crystal & symmetry & method & remark & result \\
\hline
tin(IV) fluoride & I4/mmm & r2SCAN+rVV10 & - & bulk over shear modulus 1.41; longitudinal sound speed 4.90 km/s; transverse sound speed 2.96 km/s; mean sound speed 3.27 km/s; Debye temperature 418 K; minimum lattice thermal conductivity 1.1 W/(m K) \\
InCu$_{5}$Eu & R$\bar{3}$m & r2SCAN & - & log moment slope with log volume 0.02; hydrostatic bulk modulus 96.8 GPa \\
Mn$_{3}$MoV$_{4}$ & P4/mmm & r2SCAN & - & field gradient Vzz (Mo) 6.02 ×10²¹ V/m²; field gradient's asymmetry (Mo) 0.00; quadrupole coupling size (Mo) 3.20 MHz; highest NQR line (Mo) 0.961 MHz \\
CaSn2Te3 & Immm & HSE06 & - & computed band gap 0.89 eV \\
Pd2Au3 & P4/mmm & r2SCAN & - & volume 16.6 Å³/atom \\
Co$_{3}$Mn$_{2}$Ge & P$\bar{3}$m1 & r2SCAN & - & states at the Fermi level per eV per atom of its element (Mn 3d) 0.51; states at the Fermi level per eV per atom of its element (Co 3d) 0.46; states at the Fermi level per eV per atom of its element (Ge 4s) 0.021; states at the Fermi level per eV per atom of its element (Ge 4p) 0.12 \\
MnWV$_{2}$ & P4/mmm & r2SCAN & - & mean Bader basin volume (V) 11.0 Å³; mean Bader basin volume (W) 19.1 Å³; mean Bader basin volume (Mn) 14.7 Å³ \\
GaPd$_{6}$Ge & I$\bar{4}$2m & r2SCAN & - & interband ε2 (0.5 eV) 44; interband ε2 (0.75 eV) 29; interband ε2 (1 eV) 41; interband ε2 (1.25 eV) 45; interband ε2 (1.5 eV) 32; interband ε2 (2 eV) 24 \\
Ag$_{4}$MgSc & C2/m & r2SCAN & - & reflectance (450 nm) 48 %; reflectance (550 nm) 48 %; reflectance (633 nm) 55 %; reflectance (650 nm) 56 % \\
C$_{5}$H$_{9}$N$_{2}$NaO$_{6}$ & P$\bar{1}$ & r2SCAN+rVV10 shifted to the HSE06 gap & - & refractive index at 589 nm (at 3° from b) 1.46; refractive index at 589 nm (at 30° from a) 1.79; refractive index at 589 nm (at 24° from c) 2.34 \\
LiTl2USe4 & P2/m & r2SCAN+rVV10 & - & electrons per atom (filled shells, Se 4p) 4.4; band centre from the valence band top (filled shells, Se 4p) -2.00 eV \\
strontium zinc niobate & P$\bar{3}$m1 & r2SCAN & - & quadrupole coupling size (Nb) 7.65 MHz; highest NQR line (Nb) 1.27 MHz \\
Al$_{2}$Au$_{4}$Hf$_{3}$ & C2/m & r2SCAN & - & interband ε2 (3 eV) 12; interband ε2 (5 eV) 9.4 \\
TiNbGe2As2 & P4mm & r2SCAN & metallic, and in good metals electrons carry most of the heat & bulk over shear modulus 1.57; longitudinal sound speed 5.90 km/s; transverse sound speed 3.47 km/s; mean sound speed 3.84 km/s; Debye temperature 447 K; minimum lattice thermal conductivity 1.1 W/(m K) \\
AlZnEr & P6$_{3}$/mmc & r2SCAN & - & unscreened plasma energy of free electrons 4.78 eV; least unscreened plasma energy over polarisations 4.46 eV; lowest plasmon 14.13 eV; plasmonic quality −ε1/ε2 at 633 nm 0.40; sunlight absorbed by an opaque piece 43 %; daylight through a 10 nm film 43 % \\
MnBaO$_{2}$Br & Cmcm & r2SCAN+U & - & formation energy -2.46 eV/atom \\